* Hg5S4O14 (C2): the Bethe-Salpeter equation (on r²SCAN's bands) binding energy of the lowest singlet exciton by the Bethe-Salpeter equation 0.818 eV, height of the first bright exciton above the lowest singlet 0.000 meV, separation of the lowest singlet from the first that isn't dark 0.000 meV, total oscillator strength of the first bright exciton 5.20 per nm³, best-polarised oscillator strength of the first bright exciton 15.6 per nm³, height of the lowest singlet exciton above the lowest triplet 1088.6 meV
* K3NaMo2O8 (P-3m1), gap: G0W0: the Bethe-Salpeter equation (on r²SCAN's bands) binding energy of the lowest singlet exciton by the Bethe-Salpeter equation 3.014 eV, height of the first bright exciton above the lowest singlet 315 meV, separation of the lowest singlet from the first that isn't dark 315 meV, total oscillator strength of the first bright exciton 0.32 per nm³, best-polarised oscillator strength of the first bright exciton 0.5 per nm³, height of the lowest singlet exciton above the lowest triplet 437.3 meV
* CaTiSiO5 (C2/c): the Bethe-Salpeter equation (on r²SCAN's bands) binding energy of the lowest singlet exciton by the Bethe-Salpeter equation 1.162 eV, height of the first bright exciton above the lowest singlet 0.000 meV, separation of the lowest singlet from the first that isn't dark 0.000 meV, total oscillator strength of the first bright exciton 1.92 per nm³, best-polarised oscillator strength of the first bright exciton 5.7 per nm³, height of the lowest singlet exciton above the lowest triplet 178.4 meV
* Cs2Na3InO4 (P21/c): the Bethe-Salpeter equation (on r²SCAN's bands) binding energy of the lowest singlet exciton by the Bethe-Salpeter equation 0.579 eV, height of the lowest singlet exciton above the lowest triplet 281.7 meV, best-polarised oscillator strength of the first bright exciton 1.7 per nm³, total oscillator strength of the first bright exciton 0.57 per nm³, separation of the lowest singlet from the first that isn't dark 0.000 meV, separation of the first bright exciton from the lowest singlet 0.000 meV
* Rb2AgTaSe4 (Fddd): the Bethe-Salpeter equation (on r²SCAN's bands) binding energy of the lowest singlet exciton by the Bethe-Salpeter equation 0.802 eV, height of the first bright exciton above the lowest singlet 286 meV, separation of the lowest singlet from the first that isn't dark 8 meV, total oscillator strength of the first bright exciton 0.13 per nm³, best-polarised oscillator strength of the first bright exciton 0.4 per nm³, height of the lowest singlet exciton above the lowest triplet 212.1 meV
* SbAs7Cl20 (P1): the Bethe-Salpeter equation (on r²SCAN's bands) binding energy of the lowest singlet exciton by the Bethe-Salpeter equation 1.339 eV, separation of the lowest singlet from the first that isn't dark 373 meV, height of the lowest singlet exciton above the lowest triplet 1351.4 meV
* NdOF (F-43m): the Bethe-Salpeter equation (on r²SCAN's bands) binding energy of the lowest singlet exciton by the Bethe-Salpeter equation 1.235 eV, height of the first bright exciton above the lowest singlet 99 meV, separation of the lowest singlet from the first that isn't dark 99 meV, total oscillator strength of the first bright exciton 5.87 per nm³, best-polarised oscillator strength of the first bright exciton 5.9 per nm³, height of the lowest singlet exciton above the lowest triplet 158.1 meV
* Ca2InO(OH)3 (R3m), gap: G0W0: the Bethe-Salpeter equation (on r²SCAN's bands) binding energy of the lowest singlet exciton by the Bethe-Salpeter equation 0.436 eV, separation of the first bright exciton from the lowest singlet 0.000 meV, separation of the lowest singlet from the first that isn't dark 0.000 meV, total oscillator strength of the first bright exciton 4.94 per nm³, best-polarised oscillator strength of the first bright exciton 7.4 per nm³, height of the lowest singlet exciton above the lowest triplet 215.1 meV
* Ca4CoHf5Ti5TaO28 (P1): the Bethe-Salpeter equation (on r²SCAN's bands) binding energy of the lowest singlet exciton by the Bethe-Salpeter equation 1.992 eV, separation of the lowest singlet from the first that isn't dark 1778 meV, height of the lowest singlet exciton above the lowest triplet 661.4 meV
* ordered Ge0.5Si0.5F3 (C2/c): the Bethe-Salpeter equation (on r²SCAN's bands) binding energy of the lowest singlet exciton by the Bethe-Salpeter equation 1.486 eV, height of the first bright exciton above the lowest singlet 0.000 meV, separation of the lowest singlet from the first that isn't dark 0.000 meV, total oscillator strength of the first bright exciton 5.95 per nm³, best-polarised oscillator strength of the first bright exciton 17.9 per nm³, height of the lowest singlet exciton above the lowest triplet 2089.1 meV
* BeCN2 (Cc): the Bethe-Salpeter equation (on r²SCAN's bands) binding energy of the lowest singlet exciton by the Bethe-Salpeter equation 0.584 eV, height of the first bright exciton above the lowest singlet 0.000 meV, separation of the lowest singlet from the first that isn't dark 0.000 meV, total oscillator strength of the first bright exciton 2.59 per nm³, best-polarised oscillator strength of the first bright exciton 7.8 per nm³, height of the lowest singlet exciton above the lowest triplet 397.0 meV
* NaCuF2 (R-3m): the Bethe-Salpeter equation (on r²SCAN's bands) binding energy of the lowest singlet exciton by the Bethe-Salpeter equation 1.984 eV, height of the first bright exciton above the lowest singlet 940 meV, separation of the lowest singlet from the first that isn't dark 940 meV, total oscillator strength of the first bright exciton 13.05 per nm³, best-polarised oscillator strength of the first bright exciton 19.6 per nm³, height of the lowest singlet exciton above the lowest triplet 418.4 meV
* Cs2AgNbSe4 (Fddd): the Bethe-Salpeter equation (on r²SCAN's bands) binding energy of the lowest singlet exciton by the Bethe-Salpeter equation 0.970 eV, height of the first bright exciton above the lowest singlet 231 meV, separation of the lowest singlet from the first that isn't dark 151 meV, total oscillator strength of the first bright exciton 0.11 per nm³, best-polarised oscillator strength of the first bright exciton 0.3 per nm³, height of the lowest singlet exciton above the lowest triplet 192.2 meV
* cubic Na2WO4, gap: G0W0: the Bethe-Salpeter equation (on r²SCAN's bands) binding energy of the lowest singlet exciton by the Bethe-Salpeter equation 2.991 eV, height of the first bright exciton above the lowest singlet 281 meV, separation of the lowest singlet from the first that isn't dark 281 meV, total oscillator strength of the first bright exciton 1.27 per nm³, best-polarised oscillator strength of the first bright exciton 1.3 per nm³, height of the lowest singlet exciton above the lowest triplet 521.7 meV
* BeB2CN4 (P1): the Bethe-Salpeter equation (on r²SCAN's bands) binding energy of the lowest singlet exciton by the Bethe-Salpeter equation 0.743 eV, height of the first bright exciton above the lowest singlet 0.000 meV, separation of the lowest singlet from the first that isn't dark 0.000 meV, total oscillator strength of the first bright exciton 4.54 per nm³, best-polarised oscillator strength of the first bright exciton 13.6 per nm³, height of the lowest singlet exciton above the lowest triplet 319.6 meV
* K2ZnMo2O8 (P-4), gap: G0W0: the Bethe-Salpeter equation (on r²SCAN's bands) binding energy of the lowest singlet exciton by the Bethe-Salpeter equation 2.463 eV, height of the first bright exciton above the lowest singlet 504 meV, separation of the lowest singlet from the first that isn't dark 0.000 meV, total oscillator strength of the first bright exciton 0.25 per nm³, best-polarised oscillator strength of the first bright exciton 0.7 per nm³, height of the lowest singlet exciton above the lowest triplet 451.4 meV
* Rb2ZnBr4 (P21/m): the Bethe-Salpeter equation (on r²SCAN's bands) binding energy of the lowest singlet exciton by the Bethe-Salpeter equation 0.782 eV, height of the first bright exciton above the lowest singlet 0.000 meV, separation of the lowest singlet from the first that isn't dark 0.000 meV, total oscillator strength of the first bright exciton 1.43 per nm³, best-polarised oscillator strength of the first bright exciton 4.3 per nm³, height of the lowest singlet exciton above the lowest triplet 349.2 meV
* KMoOCl2F3 (P-1): the Bethe-Salpeter equation (on r²SCAN's bands) binding energy of the lowest singlet exciton by the Bethe-Salpeter equation 2.576 eV, height of the first bright exciton above the lowest singlet 643 meV, separation of the lowest singlet from the first that isn't dark 643 meV, total oscillator strength of the first bright exciton 0.43 per nm³, best-polarised oscillator strength of the first bright exciton 1.3 per nm³, height of the lowest singlet exciton above the lowest triplet 325.1 meV
* NdP3O9 (C2221): the Bethe-Salpeter equation (on r²SCAN's bands) binding energy of the lowest singlet exciton by the Bethe-Salpeter equation 1.318 eV, height of the lowest singlet exciton above the lowest triplet 33.0 meV, best-polarised oscillator strength of the first bright exciton 0.8 per nm³, total oscillator strength of the first bright exciton 0.25 per nm³, separation of the lowest singlet from the first that isn't dark 235 meV, height of the first bright exciton above the lowest singlet 235 meV
* B3N3H2 (P21/m): the Bethe-Salpeter equation (on r²SCAN's bands) binding energy of the lowest singlet exciton by the Bethe-Salpeter equation 1.172 eV, height of the first bright exciton above the lowest singlet 109 meV, separation of the lowest singlet from the first that isn't dark 109 meV, total oscillator strength of the first bright exciton 8.56 per nm³, best-polarised oscillator strength of the first bright exciton 25.7 per nm³, height of the lowest singlet exciton above the lowest triplet 131.7 meV
* AsCl5 (Pmmn): the Bethe-Salpeter equation (on r²SCAN's bands) binding energy of the lowest singlet exciton by the Bethe-Salpeter equation 1.448 eV, height of the lowest singlet exciton above the lowest triplet 306.9 meV, best-polarised oscillator strength of the first bright exciton 1.1 per nm³, total oscillator strength of the first bright exciton 0.36 per nm³, separation of the lowest singlet from the first that isn't dark 543 meV, height of the first bright exciton above the lowest singlet 745 meV
* Hf2Ti2V2O13 (Cmm2), gap: G0W0: the Bethe-Salpeter equation (on r²SCAN's bands) binding energy of the lowest singlet exciton by the Bethe-Salpeter equation 1.152 eV, separation of the first bright exciton from the lowest singlet 779 meV, separation of the lowest singlet from the first that isn't dark 616 meV, total oscillator strength of the first bright exciton 0.38 per nm³, best-polarised oscillator strength of the first bright exciton 1.1 per nm³, height of the lowest singlet exciton above the lowest triplet 24.5 meV
* (S4)(S6)(As4O6)2 (Cm): the Bethe-Salpeter equation (on r²SCAN's bands) binding energy of the lowest singlet exciton by the Bethe-Salpeter equation 1.298 eV, height of the first bright exciton above the lowest singlet 386 meV, separation of the lowest singlet from the first that isn't dark 386 meV, total oscillator strength of the first bright exciton 0.31 per nm³, best-polarised oscillator strength of the first bright exciton 0.9 per nm³, height of the lowest singlet exciton above the lowest triplet 1067.9 meV
* CdGa2SiN4 (R-3), gap: HSE06: the Bethe-Salpeter equation (on r²SCAN's bands) binding energy of the lowest singlet exciton by the Bethe-Salpeter equation 0.370 eV, height of the first bright exciton above the lowest singlet 338 meV, separation of the lowest singlet from the first that isn't dark 58 meV